Compound  System  Theory  Remark  Quadrupole coupling C_Q of ⁷¹Ga [MHz]  Field-gradient asymmetry η
amorphous InGaZnO4  Ga atom (bonded to 4 O; 3.50 Å from the defect) at interstitial H (charge -1; as H on metal; nearest metals Zn at 1.6 Å, Zn at 1.8 Å, Ga at 2.6 Å, Zn at 2.7 Å and In at 3.2 Å)  r²SCAN  such values missed their lab check; a learned potential made the glass; usually not the lowest form at this charge; the sign means little, as η is near 1  -17.2  0.93